First-principles data

Calculations on vanadium substituting for Zn in HgSe₃Zn₂ (Cc, monoclinic) (Wyckoff 4a (0.0, 0.42, 0.0), at the chemical potential limit that most favors the defect) with r²SCAN+rVV10 with HSE06 band edges (remark: further charges may be stable) yield a formation energy with the Fermi level at midgap of 0.77 eV.